Calculated properties

## CdZnBeTe3 (Cc, No. 9)
GGA-PBE results
remark: doubtful: it includes the strain energy of another functional's geometry
excess enthalpy over a mechanical mixture of Imm2 BeZn2Te3 and Imm2 BeCd2Te3: 4.055 meV/atom